Simulation summary

Formula; Symmetry; System; Functional; Surface formation energy [J m-2]
Sr2P; #166; (11-20) surface, 11.1 Å film; r2SCAN+rVV10; 0.7